Simulation summary

[HSE06 on r²SCAN geometries] amorphous In-Ga-Zn-O (In:Ga:Zn = 4:1:1), Ga atom (neighbours O at 1.81, 1.85 and 1.87 Å; nearest metal Zn at 2.67 Å; 1.96 Å from the defect) with the most spin in its sphere at an O vacancy (charge +1; the missing O was bonded to 2 In, 1 Ga and 1 Zn; nearest metals Zn at 1.9 Å, Ga at 2.0 Å, In at 2.5 Å, In at 2.7 Å and Ga at 3.2 Å) (remark: not checked against measurements; a learned potential made the glass; the structure isn't a minimum in HSE06; this method's Ga and In couplings were 30 to 70% too small in two measured radicals; the isotropic part lacks core polarization; this form is never the stable one in HSE06): isotropic component of the ⁶⁹Ga hyperfine coupling tensor = 1209 MHz, ⁶⁹Ga principal hyperfine coupling (smallest in magnitude) = 1137 MHz, principal ⁶⁹Ga hyperfine coupling constant of intermediate magnitude = 1139 MHz, principal ⁶⁹Ga HFCC (largest in magnitude) = 1352 MHz
[HSE06 on r²SCAN geometries] amorphous Ga-Zn oxide (Ga:Zn = 5:1), Ga atom (neighbours O at 1.84, 1.89, 1.92, 2.06 and 2.09 Å; nearest metal Ga at 2.88 Å; 2.98 Å from the defect) at an O vacancy (charge +1; the missing O was bonded to 4 Ga; nearest metals Ga at 1.8 Å, Ga at 2.0 Å, Ga at 2.2 Å, Ga at 2.4 Å and Ga at 3.0 Å) (remark: not checked against measurements; a learned potential made the glass; this method's Ga and In couplings were 30 to 70% too small in two measured radicals; the isotropic part lacks core polarization; this form is never the stable one in HSE06): isotropic component of the ⁶⁹Ga hyperfine coupling tensor = 111 MHz, ⁶⁹Ga principal hyperfine coupling (smallest in magnitude) = 107 MHz, principal ⁶⁹Ga hyperfine coupling constant of intermediate magnitude = 107 MHz, principal ⁶⁹Ga HFCC (largest in magnitude) = 117 MHz
[r2SCAN meta-GGA] amorphous ternary oxide containing indium and gallium in a mole ratio of 1 to 5, Ga atom (neighbours O at 1.90, 1.90, 1.91, 1.99 and 2.09 Å; nearest metal Ga at 2.92 Å; 4.23 Å from the defect) at an O vacancy holding one H (charge 0; as H on metal; the missing O was bonded to 4 Ga; nearest metals Ga at 1.9 Å, Ga at 2.1 Å, Ga at 2.5 Å, Ga at 2.5 Å and Ga at 2.6 Å) (remark: not checked against measurements; a learned potential made the glass; it may ionize in a larger cell; this method's Ga and In couplings were 30 to 70% too small in two measured radicals; the isotropic part lacks core polarization; this form is never the stable one in HSE06): isotropic component of the ⁶⁹Ga hyperfine coupling tensor = 215 MHz, ⁶⁹Ga principal hyperfine coupling (smallest in magnitude) = 211 MHz, principal ⁶⁹Ga hyperfine coupling constant of intermediate magnitude = 211 MHz, principal ⁶⁹Ga HFCC (largest in magnitude) = 223 MHz
[LAK on r²SCAN geometries] amorphous In-Ga-Zn-O (In:Ga:Zn = 1:4:1), Ga atom (neighbours O at 1.84, 1.86 and 1.86 Å; nearest metal Ga at 2.66 Å; 1.75 Å from the defect) with the most spin in its sphere at an O vacancy with one H 3.0 Å away (charge 0; as a hydroxyl; the missing O was bonded to 1 In and 2 Ga; the metals nearest to the vacant site are Ga at 1.4 Å, In at 1.7 Å, Ga at 1.7 Å, Ga at 3.3 Å and Ga at 3.4 Å) (remark: not checked against measurements; a learned potential made the glass; it may ionize in a larger cell; the isotropic part lacks core polarization): isotropic component of the ⁶⁹Ga hyperfine coupling tensor = 1910 MHz, ⁶⁹Ga principal hyperfine coupling (smallest in magnitude) = 1858 MHz, principal ⁶⁹Ga hyperfine coupling constant of intermediate magnitude = 1860 MHz, principal ⁶⁹Ga HFCC (largest in magnitude) = 2013 MHz